Simulation summary

* polar Pca2_1 HfO₂(001) slab between the (110) faces of two tungsten electrodes shorted together, 8 cation planes thick, bcc W strained to fit the film, abrupt single-domain model, polarization counted from cubic fluorite, with 1 O removed for each outermost cation at its top interface, polarized toward the top interface: LDA on r²SCAN+rVV10 geometries (remark: not checked against measurements; includes any change in the interface's reconstruction) relative formation energy ΔE_f (stoichiometric interface as zero, O₂ reservoir at 0 K, uncorrected) 5.09 eV per O removed
* TiN/o-ZrO₂/TiN stack in short circuit ((001)-oriented Pca2_1 film, Ti-terminated (111) electrodes), 8 cation planes thick, rock-salt TiN strained to fit the film, abrupt single-domain model, polarization counted from cubic fluorite, with 1/2 O removed for each outermost cation at its top interface, polarized toward the top interface: RPBE on r²SCAN+rVV10 geometries (remark: not checked against measurements; includes any change in the interface's reconstruction) relative formation energy ΔE_f (stoichiometric interface as zero, O₂ reservoir at 0 K, uncorrected) 4.53 eV per O removed
* a shorted capacitor of polar (Pca21) Hf0.5Zr0.5O2 (111) between Ir(111) electrodes, 6 cation planes thick, ordered alloy, fcc Ir strained to fit the film, abrupt single-domain model, polarization counted from cubic fluorite, with 1 O removed for each outermost cation at its top interface, polarized away from the top interface: LDA on r²SCAN+rVV10 geometries (remark: not checked against measurements; includes any change in the interface's reconstruction) relative formation energy ΔE_f (stoichiometric interface as zero, O₂ reservoir at 0 K, uncorrected) 3.63 eV per O removed
* polar Pca2_1 HfO₂(111) slab between the (0001) faces of two ruthenium electrodes shorted together, 6 cation planes thick, hcp Ru strained to fit the film, abrupt single-domain model, polarization counted from cubic fluorite, with 1/2 O removed for each outermost cation at its top interface, polarized toward the top interface: LDA on r²SCAN+rVV10 geometries (remark: not checked against measurements; includes any change in the interface's reconstruction) relative formation energy ΔE_f (stoichiometric interface as zero, O₂ reservoir at 0 K, uncorrected) 4.00 eV per O removed